P5 Si1 Ti2 V1 (P21/m, no. 11) by r2SCAN+rVV10 => density ρ 4.40 g cm⁻³, formation energy ΔEcp relative to the most competing phases 95 meV/atom, atomisation energy per atom 4.91 eV per atom, DOS at the Fermi level 0.33 per eV per atom
Ba2 Cr1 Fe1 O5 (P-62m, no. 189) by r2SCAN+U => density ρ 5.47 g cm⁻³, formation energy ΔEcp relative to the most competing phases -20 meV/atom
Al3 Nb15 Sn2 (P2/m, no. 10) by r²SCAN => density ρ 7.88 g cm⁻³, formation energy ΔEcp relative to the most competing phases 46 meV/atom, atomisation energy per atom 5.89 eV per atom, DOS at the Fermi level 0.83 per eV per atom
Ag1 O5 Sm1 U1 (P212121, no. 19) by r²SCAN => density ρ 8.40 g cm⁻³, formation energy ΔEcp relative to the most competing phases 66 meV/atom
Ag2 Be2 S5 Sn1 (P1, no. 1) by r2SCAN+rVV10 => density ρ 4.38 g cm⁻³, formation energy ΔEcp relative to the most competing phases 64 meV/atom, atomisation energy per atom 3.93 eV per atom
B1 Hf1 Os3 (Pm-3m, no. 221) by PBEsol => density ρ 18.30 g cm⁻³, formation energy ΔEcp relative to the most competing phases 167 meV/atom, DOS at the Fermi level 0.51 per eV per atom
Ru2AgP3 (P21/m) by r2SCAN+rVV10 => density ρ 7.59 g cm⁻³, formation energy ΔEcp relative to the most competing phases 83 meV/atom, atomisation energy per atom 5.01 eV per atom, DOS at the Fermi level 0.17 per eV per atom
C30 Sb3 Te6 Ti1 (P3, no. 143) by r²SCAN => density ρ 4.14 g cm⁻³, formation energy ΔEcp relative to the most competing phases 18 meV/atom, atomisation energy per atom 6.42 eV per atom, DOS at the Fermi level 0.01 per eV per atom
Al1 C2 Cr2 Ta1 (P63/mmc, no. 194) by PBEsol => density ρ 8.33 g cm⁻³, formation energy ΔEcp relative to the most competing phases 54 meV/atom, DOS at the Fermi level 0.52 per eV per atom
In2 S5 Sn2 (P21/m, no. 11) by r2SCAN+rVV10 => density ρ 4.87 g cm⁻³, formation energy ΔEcp relative to the most competing phases 56 meV/atom, atomisation energy per atom 3.67 eV per atom
Na2 Ni4 O18 Sr9 (P321, no. 150) by r²SCAN => density ρ 5.23 g cm⁻³, formation energy ΔEcp relative to the most competing phases 11 meV/atom, atomisation energy per atom 4.88 eV per atom
In1 S5 Ta1 Tl2 (P-1, no. 2) by r²SCAN => density ρ 5.34 g cm⁻³, formation energy ΔEcp relative to the most competing phases 54 meV/atom, atomisation energy per atom 4.05 eV per atom
O2 Te1 (P21/c, no. 14) by r2SCAN+rVV10 => density ρ 5.70 g cm⁻³, atomisation energy per atom 3.81 eV per atom [measured: O2 Te1 (P41212): cohesive energy 3.57 eV per atom (heats of formation); O2 Te1 (tetragonal, P41212): density 6.018 g/cm³ (298 K, X-ray density)]
O5 Ru1 Zn3 (Pmn21, no. 31) by r²SCAN => density ρ 6.15 g cm⁻³, formation energy ΔEcp relative to the most competing phases 33 meV/atom, atomisation energy per atom 4.22 eV per atom, DOS at the Fermi level 0.14 per eV per atom
Ba3MgO4 (P-6m2) by r²SCAN => density ρ 5.41 g cm⁻³, formation energy ΔEcp relative to the most competing phases 217 meV/atom, atomisation energy per atom 4.99 eV per atom
Cu3 Ga1 (I4/mmm, no. 139), NSP calculation by r²SCAN => density ρ 8.91 g cm⁻³, atomisation energy per atom 3.73 eV per atom, DOS at the Fermi level 0.278 per eV per atom
Bi2 Se1 Si2 (P3, no. 143) by r2SCAN+rVV10 => density ρ 6.66 g cm⁻³, formation energy ΔEcp relative to the most competing phases 69 meV/atom, atomisation energy per atom 3.58 eV per atom, DOS at the Fermi level 0.21 per eV per atom
Mg4Se3S (R3m) by r2SCAN+rVV10 => density ρ 3.03 g cm⁻³, formation energy ΔEcp relative to the most competing phases 39 meV/atom, atomisation energy per atom 3.80 eV per atom
Ru4 W1 (Cmcm, no. 63) by r²SCAN => density ρ 13.98 g cm⁻³, atomisation energy per atom 6.63 eV per atom, DOS at the Fermi level 0.884 per eV per atom
Sc2Ni6Ga5 (Pm-3) by r²SCAN => density ρ 7.56 g cm⁻³, formation energy ΔEcp relative to the most competing phases -1 meV/atom, atomisation energy per atom 4.41 eV per atom, DOS at the Fermi level 0.62 per eV per atom
Cu3 Fe1 O9 Rh4 (R3m, no. 160) by r2SCAN+U => density ρ 6.77 g cm⁻³, formation energy ΔEcp relative to the most competing phases 20 meV/atom
AgSi3As5 (P21/c) by r2SCAN+rVV10 => density ρ 4.67 g cm⁻³, formation energy ΔEcp relative to the most competing phases 59 meV/atom, atomisation energy per atom 3.69 eV per atom, DOS at the Fermi level 0.10 per eV per atom
BaAg3P (P63/mmc) by r²SCAN => density ρ 6.62 g cm⁻³, formation energy ΔEcp relative to the most competing phases 335 meV/atom, atomisation energy per atom 3.00 eV per atom, DOS at the Fermi level 0.59 per eV per atom
keutschite (AgCu2AsS4) by r²SCAN => density ρ 4.68 g cm⁻³, formation energy ΔEcp relative to the most competing phases 21 meV/atom, atomisation energy per atom 3.41 eV per atom
Mo2 P2 Sb3 (P4/mmm, no. 123) by r2SCAN+rVV10 => density ρ 7.36 g cm⁻³, formation energy ΔEcp relative to the most competing phases 359 meV/atom, atomisation energy per atom 3.98 eV per atom, DOS at the Fermi level 0.62 per eV per atom
F1 Sb1 Sr2 (P4/nmm, no. 129) by r²SCAN => density ρ 4.74 g cm⁻³, formation energy ΔEcp relative to the most competing phases 35 meV/atom, atomisation energy per atom 4.11 eV per atom
Mn3 S4 Sr1 (P3121, no. 152) by r²SCAN => density ρ 3.42 g cm⁻³, atomisation energy per atom 4.31 eV per atom
Ti7Mo3Te16 (Cm) by r²SCAN => density ρ 6.56 g cm⁻³, formation energy ΔEcp relative to the most competing phases 78 meV/atom, atomisation energy per atom 3.94 eV per atom, DOS at the Fermi level 0.40 per eV per atom
Mo1 N4 Ti2 (C2/m, no. 12) by r²SCAN => density ρ 5.92 g cm⁻³, atomisation energy per atom 6.20 eV per atom, DOS at the Fermi level 0.25 per eV per atom
Co2 P1 (Fm-3m, no. 225) by r2SCAN+rVV10 => density ρ 7.48 g cm⁻³, atomisation energy per atom 4.97 eV per atom, DOS at the Fermi level 0.44 per eV per atom [measured: Co2 P1 (Pnma): density 7.55 g/cm³ (X-ray)]
NaNbO3 (P63/mmc) by r²SCAN => density ρ 3.98 g cm⁻³, formation energy ΔEcp relative to the most competing phases 204 meV/atom, atomisation energy per atom 5.74 eV per atom [measured: NaNbO3 (orthorhombic, Pbcm): density 4.55 g/cm³]
Au2 Cu1 Se4 Ti1 (P21/m, no. 11) by r2SCAN+rVV10 => density ρ 7.76 g cm⁻³, formation energy ΔEcp relative to the most competing phases 48 meV/atom, atomisation energy per atom 3.95 eV per atom, DOS at the Fermi level 0.15 per eV per atom